CsNaMgCdSb2 in Cm, No. 8 | SevenNet-0 (machine-learned potential) | excess enthalpy over a mechanical mixture of P-3m1 CsNaCd2Sb2 and P-3m1 CsNaMg2Sb2 10.39 meV atom⁻¹